DFT results

[TASK] oxygen vacancy (V_O) close to the interface of ZnO(11-20) with amorphous Al2O3, 2.1 Å deep in the a-Al2O3 layer measured from interface 1, bonded to 3 Al (remark: one site in one model; one charge is only metastable; not converged with the cell's size; a charge may be bound only by the small cell; a lower structure may be missing; the same calculation in HSE06 missed its lab check): transition level above valence band of ZnO (+2/+1) = 4.03 eV